Crystal  Functional  Remark  Result
interstitial H in amorphous Ga-Zn oxide (Ga:Zn = 1:5)  DFT-r2SCAN  a learned potential made the glass; not checked against measurements  site-to-site spread (SD) of the lowest single-hop O–O proton transfer barrier, q = +1 0.27 eV; site-to-site variation (standard deviation) of the lowest single-step migration energy, H moving among metals at charge -1 0.32 eV
H interstitial in amorphous In-Ga-Zn-O (In:Ga:Zn = 1:4:1)  DD-PBE0  a learned potential made the glass; not checked against measurements; in r2SCAN it would probably ionise first at some sites  site-to-site variation (standard deviation) of the lowest single-step migration energy, H moving among metals at charge -1 0.40 eV
interstitial H in amorphous In-Ga-Zn oxide (In:Ga:Zn = 4:1:1)  DFT-HSE06  a learned potential made the glass; not checked against measurements; in r2SCAN it would probably ionise first at some sites  site-to-site variation (standard deviation) of the lowest single-step migration energy, H moving among metals at charge -1 0.37 eV
an O vacancy holding two H in amorphous In-Ga-Zn oxide (In:Ga:Zn = 3:1:1)  HISS  a learned potential made the glass; not checked against measurements  site-to-site variation (standard deviation) of the lowest single-step migration energy, H moving among metals at charge 0 0.28 eV; site-to-site standard deviation of the lowest single-hop barrier from two metal-bound H atoms to one metal-bound H and a hydroxyl group in charge state 0 0.45 eV
O vacancy filled by one H in amorphous In-Ga-Zn oxide, In:Ga:Zn atomic ratio 10:1:1  DFT-HSE06  a learned potential made the glass; not checked against measurements; in r2SCAN it would probably ionise first at some sites  SD over sites of the lowest one-hop barrier from H on a metal to a hydroxyl, charge state +1 0.30 eV; site-to-site variation (standard deviation) of the lowest single-step migration energy, H moving among metals at charge +1 0.48 eV
H interstitial in amorphous InGaZnO4  DFT-HSE06  a learned potential made the glass; not checked against measurements  site-to-site spread (SD) of the lowest single-hop O–O proton transfer barrier, q = +1 0.25 eV
O vacancy occupied by two H in amorphous In-Ga oxide with In:Ga = 1:1  HISS  a learned potential made the glass; not checked against measurements  site-to-site standard deviation of the lowest single-hop barrier from two metal-bound H atoms to one metal-bound H and a hydroxyl group in charge state 0 0.16 eV; site-to-site variation (standard deviation) of the lowest single-step migration energy, H moving among metals at charge 0 0.74 eV
O vacancy filled by one H in amorphous In-Ga-Zn oxide, In:Ga:Zn atomic ratio 5:1:6  HISS  a learned potential made the glass; not checked against measurements; in r2SCAN it would probably ionise first at some sites  SD over sites of the lowest one-hop barrier from H on a metal to a hydroxyl, charge state +1 0.38 eV; site-to-site variation (standard deviation) of the lowest single-step migration energy, H moving among metals at charge +1 0.44 eV